Calculated properties

| Crystal | Space group | Case | Functional | Remark | Extinction ratio of the wire grid at 193 nm [dB] | Transmission of the wire grid at 193 nm [%] | Film refractive index at 193 nm | Imaginary refractive index k of the film at 193 nm |
|---|---|---|---|---|---|---|---|---|
| orthorhombic CdZn₂WN₄ | No. 31 | gap: HSE06, wavelength: 193, period: 100, width: 30, height: 150 | an index that was given by hand | with an index that was given by hand | 61.5 | 28 | 2.21 | 1.18 |